Within PBE+D3(BJ), Cl substituting for S (site 2 of 2) in MoSeS in C2/m (1 in 8) is found to have a substitutional energy of 1.26 eV.

Within Stillinger-Weber (force field), a (010) slab of Cd$_{2}$ZnS$_{2}$Se in No. 44 (6.1 Å thick) is found to have a surface energy per unit area of 0.93 J/m2.